DFT results

amorphous ternary oxide containing indium and gallium in a mole ratio of 1 to 5, O atom (bonded to 3 Ga; 3.75 Å from the defect) at interstitial H (charge +1; as a hydroxyl; nearest metals Ga at 2.3 Å, Ga at 2.4 Å, Ga at 2.5 Å, Ga at 2.8 Å and Ga at 3.4 Å) / HSE06 on r²SCAN geometries (remark: such values missed their lab check; a learned potential made the glass; includes a lasting rearrangement of the glass) / ¹⁷O quadrupole coupling constant (C_Q): 6.31 MHz